MnPa4O10 (I4/m, tetragonal); r2SCAN (remark: metallic, and in good metals electrons carry most of the heat); Pugh's ratio B/G: 2.55; v_l: 5.54 km s⁻¹; transverse speed of sound: 2.81 km s⁻¹; average elastic wave velocity v_m: 3.15 km s⁻¹; Debye temperature: 399 K; lower limit of lattice thermal conductivity: 1.1 W/(m K)
SrMg5In2 (Immm, orthorhombic); r2SCAN (remark: metallic, and in good metals electrons carry most of the heat); Pugh's ratio B/G: 1.70; v_l: 4.41 km s⁻¹; transverse speed of sound: 2.53 km s⁻¹; average elastic wave velocity v_m: 2.81 km s⁻¹; Debye temperature: 280 K; lower limit of lattice thermal conductivity: 0.59 W/(m K)
rubidium hydrosulfide (P2_1/m, monoclinic); r2SCAN+rVV10; Pugh's ratio B/G: 2.53; v_l: 3.01 km s⁻¹; transverse speed of sound: 1.53 km s⁻¹; average elastic wave velocity v_m: 1.72 km s⁻¹; Debye temperature: 174 K; lower limit of lattice thermal conductivity: 0.39 W/(m K)
ZnV2S4 (Ima2, orthorhombic); r2SCAN; Pugh's ratio B/G: 2.08; v_l: 6.28 km s⁻¹; transverse speed of sound: 3.40 km s⁻¹; average elastic wave velocity v_m: 3.79 km s⁻¹; Debye temperature: 431 K; lower limit of lattice thermal conductivity: 1.1 W/(m K)
La3Cu2Ag4 (C2/m); r2SCAN (remark: metallic, and in good metals electrons carry most of the heat); Pugh's ratio B/G: 4.10; v_l: 3.34 km s⁻¹; transverse speed of sound: 1.43 km s⁻¹; average elastic wave velocity v_m: 1.62 km s⁻¹; Debye temperature: 168 K; lower limit of lattice thermal conductivity: 0.42 W/(m K)
zirconia (Pnma, orthorhombic); r2SCAN; Pugh's ratio B/G: 1.93; v_l: 7.06 km s⁻¹; transverse speed of sound: 3.91 km s⁻¹; average elastic wave velocity v_m: 4.35 km s⁻¹; Debye temperature: 567 K; lower limit of lattice thermal conductivity: 1.6 W/(m K); vs measured: ZrO2 (phase not stated): longitudinal speed of sound = 7020 m/s, or 7.02 km/s (ceramic, sample density 5.70 g/cm3), transverse speed of sound = 3660 m/s (ceramic, sample density 5.70 g/cm3)
LaYCo2 (Amm2, orthorhombic); r2SCAN (remark: metallic, and in good metals electrons carry most of the heat); Pugh's ratio B/G: 2.28; v_l: 3.41 km s⁻¹; transverse speed of sound: 1.79 km s⁻¹; average elastic wave velocity v_m: 2.01 km s⁻¹; Debye temperature: 210 K; lower limit of lattice thermal conductivity: 0.48 W/(m K)
Nb4FeSi (P4/mcc, tetragonal); r2SCAN (remark: metallic, and in good metals electrons carry most of the heat); Pugh's ratio B/G: 1.90; v_l: 6.39 km s⁻¹; transverse speed of sound: 3.56 km s⁻¹; average elastic wave velocity v_m: 3.96 km s⁻¹; Debye temperature: 466 K; lower limit of lattice thermal conductivity: 1.2 W/(m K)